At the TASK level, interstitial H atom in the vicinity of the a-Al₂O₃/a-InGaZnO₄ interface (amorphous InGaZnO₄ layer, 6.5 Å away from interface 2, bonded to 1 oxygen when the charge is +1 and to 2 zinc when it is -1) (remark: one site in one model; one charge is only metastable; the glass itself may hold the carrier; the same calculation in HSE06 missed its lab check) shows a trap energy ET − EV for the +1/-1 transition, with respect to the a-InGaZnO₄ valence band of 2.73 eV. At the r2SCAN meta-GGA level, O vacancy in the vicinity of the a-InGaZnO₄/a-SiO₂ interface (model no. 2) (site with 1 Ga, 1 In and 2 Zn neighbors in amorphous InGaZnO₄, 5.2 Å away from interface 1) (remark: one site in one model; a metastable level in HSE06; the glass itself may hold the carrier; not converged with the cell's size; the same calculation in HSE06 missed its lab check) shows a trap energy ET − EV for the +1/0 transition, with respect to the a-InGaZnO₄ valence band of 1.16 eV.